First-principles data

In experiments on Mg2GeO4 (spinel, Fd-3m), the optical gap is 5.1 eV (film, spectroscopic ellipsometry). Within AM05, Mg2GeO4 (Fd-3m) (+2% biaxial strain in the (110) plane) is found to have a theoretical direct gap Eg,dir of 2.921 eV. Within DFT (PBE), Ba2SI2 (Ibam, No. 72) (+3% uniaxial strain along [010]) is found to have a unit cell dimension a of 8.561 Å, a b lattice parameter of 13.90 Å, a c-axis lattice parameter of 7.793 Å, a density ρ of 4.016 g/cm³, an avg. NN distance rNN of 3.232 Å and a minimum distance from Ba to its nearest neighbors of 2.989 Å.